Computed values

Crystal & Case & Method & Remark & Core-level C 1s binding-energy shift (relative to C bonded to O and 2 C in gaseous Hthd, 1.25, 1.43 and 1.53 Å from its heavy neighbours) [eV] \\
\hline
amorphous SiO2 with 2.1 OSiMe3 and 2.1 OH per nm² & C atom (in C11H20O2; bonded to O and 2 C, and to C of the surface) of reacted 2,2,6,6-tetramethyl-3,5-heptanedione (enol) (turned into C12H23O2 (with CH3 from the slab, on Si)), coverage 0.69 per nm² & PBEsol ΔSCF on r2SCAN+rVV10 geometries & not checked against measurements; one small patch, and a learned potential made the glass; the surface is metastable, as it has a lower form; other products may be lower & -1.17 \\